dissociation of adsorbed HCHO into adsorbed HCO and H on C₆H₆-precovered Mo(110) (1.7 C₆H₆ per nm²), simulation cell of 1.75 nm² in the surface plane | rev-vdW-DF2 (remark: this method missed its lab check on clean surfaces' barriers; the clean surface's cell may differ in width) | difference in gas-referenced transition-state energy between the covered and clean surfaces (covered − clean) -0.03 eV
surface reaction CF₃CHO_ads → CF₃CO_ads + H_ads on Ir(111) with 2.9 × 10¹⁴ cm⁻² of preadsorbed I, simulation cell of 1.03 nm² in the surface plane | r²SCAN+rVV10//rev-vdW-DF2 (remark: the same calculation in rev-vdW-DF2 missed its lab check on clean surfaces' barriers; only an estimate, as no saddle converged; the clean surface's value is doubtful) | difference in gas-referenced transition-state energy between the covered and clean surfaces (covered − clean) -0.19 eV
the reaction CH3OH* → CH3O* + H* on Ru(0001) precovered with 2.5 acac per nm², 1.59 nm² cell, acac: acetylacetonate | optB88-vdW//rev-vdW-DF2 (remark: the same calculation in rev-vdW-DF2 missed its lab check on clean surfaces' barriers; the clean surface's cell may differ in width) | difference in gas-referenced transition-state energy between the covered and clean surfaces (covered − clean) -0.11 eV
the reaction HCOOH* → CHOH* + O* on Rh(111) precovered with 3.0 PF3 per nm², 1.01 nm² cell | optB88-vdW//rev-vdW-DF2 (remark: the same calculation in rev-vdW-DF2 missed its lab check on clean surfaces' barriers; the barrier may be too high, as the path starts above the reactants' lowest state; the clean surface's value is doubtful) | difference in gas-referenced transition-state energy between the covered and clean surfaces (covered − clean) -0.10 eV